formula & case & functional & remark & result \\
\hline
reaction CN* → C* + N* on Si-terminated hexagonal MoSi2(10-11) & - & r²SCAN+rVV10//rev-vdW-DF2 & the same calculation in rev-vdW-DF2 missed its lab check; the surface itself rearranges; a much lower path may exist & activation barrier from the adsorbed reactant 2.07 eV \\
CH$_2$OH* → HCHO* + H* on the Si-terminated NbSi$_2$(10$\bar{1}$2) surface & - & rev-vdW-DF2 & this method missed its lab check & activation barrier from the adsorbed reactant 0.77 eV \\
splitting of chemisorbed SiH$_2$F$_2$ into adsorbed SiHF$_2$ and a hydrogen adatom on Si-terminated C54-type TiSi$_2$(111) & - & rev-vdW-DF2 & this method missed its lab check; the path may rise further; only an estimate, as no saddle converged & activation barrier from the adsorbed reactant 0.06 eV; energy of the transition state relative to the gas-phase reactant -0.34 eV \\
surface reaction CH$_2$NH$_2$_ads → CHNH$_2$_ads + H_ads on CoAl(110), Al/Co termination & - & rev-vdW-DF2 & this method missed its lab check & activation barrier from the adsorbed reactant 0.21 eV \\
SiH$_3$Br* → SiH$_3$* + Br* on the Si-terminated TaSi$_2$(10$\bar{1}$2) surface & - & RPBE//rev-vdW-DF2 & it probably has a faster way to split; the reactant is unbound in this method, so this means little & activation barrier from the adsorbed reactant 0.56 eV \\
CH$_3$C(CH)OH* → CH$_3$C(C)OH* + H* on Ir(211) & - & RPBE//rev-vdW-DF2 & - & activation barrier from the adsorbed reactant 0.80 eV \\
decomposition SiI$_2$* → SiI* + I* over Ni-terminated δ-Ni$_2$Si(100), indexed with b < a < c & - & r²SCAN+rVV10//rev-vdW-DF2 & the same calculation in rev-vdW-DF2 missed its lab check; a bond is so stretched that an adsorbate may be little more than its pieces; the saddle has no imaginary mode on a rigid slab; the top lies below the separated reactants or products & activation barrier from the adsorbed reactant -0.01 eV \\
the reaction HMe-amd* → Me-amd* + H* on Al/Ir-terminated IrAl(110) & HMe-amd: N,N'-dimethylacetamidine, Me-amd: N,N'-dimethylacetamidinate & r²SCAN+rVV10//rev-vdW-DF2 & the same calculation in rev-vdW-DF2 missed its lab check & activation barrier from the adsorbed reactant 0.41 eV; energy of the transition state relative to the gas-phase reactant -1.42 eV \\
breakdown of CHCHO already adsorbed on ruthenium (10$\bar{1}$5) into HCO* and CH* & - & r²SCAN+rVV10//rev-vdW-DF2 & the same calculation in rev-vdW-DF2 missed its lab check & activation barrier from the adsorbed reactant 0.92 eV \\
reaction Cu(iPr-amd)* → Cu(CH3CH(CH2)NC(CH3)NCH(CH3)CH3)* + H* on Al-terminated θ-CuAl2(001) precovered with 15.9 Al per nm² & 1.83 nm² cell, iPr-amd: N,N'-diisopropylacetamidinate & rev-vdW-DF2 & this method missed its lab check on clean surfaces' barriers & activation barrier from the adsorbed reactant 1.99 eV; energy of the transition state relative to the gas-phase reactant -2.63 eV \\
reaction CoO(iPr-amd)* → CoO* + iPr-amd* on Co(0001) & iPr-amd: N,N'-diisopropylacetamidinate & RPBE//rev-vdW-DF2 & - & activation barrier from the adsorbed reactant 1.11 eV \\
loss of F from Al(CH$_3$CH(CH$_2$)CH$_3$)F* forming Al(CH$_3$CH(CH$_2$)CH$_3$)* and F* over Al$_3$Ta(110) (Al-terminated) & - & rev-vdW-DF2 & this method missed its lab check; the top lies below the separated reactants or products & activation barrier from the adsorbed reactant 0.60 eV \\
*Mo(HF)N → *MoN + *HF on β-Mo$_2$N(001) (Mo/N-terminated) & - & optB88-vdW//rev-vdW-DF2 & the same calculation in rev-vdW-DF2 missed its lab check & activation barrier from the adsorbed reactant 0.27 eV \\
CH$_3$CH$_2$CH* → CH$_3$CH$_2$C* + H* on the Al-terminated RuAl(100) surface & - & r²SCAN+rVV10//rev-vdW-DF2 & the same calculation in rev-vdW-DF2 missed its lab check & activation barrier from the adsorbed reactant 1.38 eV \\
splitting of adsorbed CH$_3$CH(CH$_3$)CH$_3$ into adsorbed CH$_3$C(CH$_3$)CH$_3$ and one hydrogen adatom on the nitrogen-terminated (10$\bar{1}$1) plane of epsilon-phase TaN & - & RPBE//rev-vdW-DF2 & - & activation barrier from the adsorbed reactant 0.92 eV; energy of the transition state relative to the gas-phase reactant 0.95 eV \\
surface reaction CH$_3$CCHC(CH$_3$)O_ads → CH$_3$CCHCCH$_3$_ads + O_ads on Al$_3$Sc(111), Al/Sc termination & - & RPBE//rev-vdW-DF2 & - & activation barrier from the adsorbed reactant 0.68 eV \\